Simulation summary

Crystal; Case; Functional; Remark; Oxygen-17 quadrupolar coupling C_Q [MHz]
reduced-density amorphous InGaZnO4 (ρ = 5.24 g cm⁻³); "O atom (bonded to 2 Ga and 1 Zn; 2.81 Å from the defect) at an O vacancy holding one H (charge -1; as H on metal; the missing O was bonded to 2 In and 1 Zn; nearest metals In at 1.6 Å, In at 1.8 Å, Zn at 2.2 Å, Zn at 2.6 Å and In at 3.4 Å)"; LAK on r²SCAN geometries; "such values missed their lab check; a learned potential made the glass; metals trap two of the electrons, and in HSE06 such forms are almost never as stable as charge +1; the sign means little, as η is near 1"; 4.09